Calculated properties

- trigonal Mg2Zn4Se5Te (P3m1): vdW-DF electron effective mass 0.13 electron masses
- tetragonal ordered Mg0.5Hg0.5GeP2 (I-4): AM05 electron effective mass 0.09 electron masses
- LuInGa2N4 (P3m1): DFT-HSE06 electron effective mass 0.18 electron masses
- hexagonal CaCdPH (P63mc): MS-B86bl electron effective mass 0.46 electron masses
- monoclinic Cs2I2S5O (Cm): DFT-r2SCAN electron effective mass 0.39 electron masses
- tetragonal BaLaO2Cl (P4mm): DFT-r2SCAN electron effective mass 0.57 electron masses
- monoclinic IBr3Cl4 (Pm): HSE06+D3(BJ) electron effective mass 1.82 electron masses
- monoclinic Au2SnS3 (Cc): DFT-PBEsol electron effective mass 0.30 electron masses